ωB97M-V//ωB97X-D3(BJ) gives gaseous Ni(OMe)2 (name: dimethoxonickel) (remark: not checked against measurements) an EA_v of 1.12 eV, an AEA of 1.55 eV and a VDE (anion) of 1.83 eV.
ωB97M-V//ωB97X-D3(BJ) gives gaseous Os(OH)2 (name: dihydroxoosmium) (remark: not checked against measurements; includes a large, rough spin-orbit shift; a ground state's spin is unsure) an EA_v of 0.87 eV and an AEA of 1.46 eV.